[r2SCAN+rVV10] a shorted capacitor of polar (Pca21) Hf0.5Zr0.5O2 (001) between Si-ended CoSi2(001) electrodes, 8 cation planes thick, ordered alloy, fluorite-type CoSi2 strained to fit the film, abrupt single-domain model, polarization counted from cubic fluorite, with 1/2 O added and 1/2 H added for each outermost cation at its top interface, polarized away from the top interface (remark: not checked against measurements; the electrode is strained by up to 5.1%; an electrode reconstructed; includes any change in the interface's reconstruction): stoichiometric-to-hydroxylated interface energy change, referenced to O2 and H2 at 0 K, uncorrected = -4.73 eV per OH added